Task: estimate the DFT-HSE06 result for Fe2CaSi2 (I4/mmm, tetragonal) (remark: doubtful: it includes the strain energy of another functional's geometry).
Answer: energy of formation -0.26 eV per atom

Q: What does DFT-PBEsol give for SbVO4 (Pbcn)?
A: The energy of formation is -1.89 eV per atom.

Q: What does MACE-MPA-0 (machine-learned potential) give for Pb7S5SeTe (Imm2, orthorhombic)?
A: The energy of formation is -0.51 eV per atom.

Task: estimate the DFT (LDA) result for BiSbSSe2 (Cm, monoclinic) (remark: doubtful: it includes the strain energy of another functional's geometry).
Answer: energy of formation -0.31 eV per atom

Task: estimate the DFT-PBEsol result for Ga6MoNbZr8 (I-42m, tetragonal).
Answer: energy of formation -0.54 eV per atom

Task: estimate the PET-MAD-S 1.6 (machine-learned potential) result for Ga8Pt6Si (R-3, rhombohedral).
Answer: energy of formation -0.63 eV per atom

Task: estimate the DFT-HSE06 result for ordered Sr0.5Ca2.5Mg2 (P4/mmm, tetragonal) (remark: doubtful: it includes the strain energy of another functional's geometry).
Answer: energy of formation -0.05 eV per atom

Task: estimate the PET-OMat-S (machine-learned potential) result for GaCrS3 (Cmc2_1, orthorhombic) (remark: doubtful: it includes the strain energy of another functional's geometry).
Answer: energy of formation -0.68 eV per atom

Task: estimate the DFT-r2SCAN result for Au2Ag2Mg6Ba (Amm2, orthorhombic).
Answer: energy of formation -0.39 eV per atom

Task: estimate the PET-OMAD-S (machine-learned potential) result for LuMg2 Laves phase.
Answer: energy of formation -0.02 eV per atom

Task: estimate the DFT-HSE06 result for MnTi2SeS5 (Cm, monoclinic) (remark: doubtful: it includes the strain energy of another functional's geometry).
Answer: energy of formation -1.13 eV per atom

Q: What does MACE-MPA-0 (machine-learned potential) give for Cu4Ti3Ge2 (P-62m, hexagonal)?
A: The energy of formation is -0.34 eV per atom.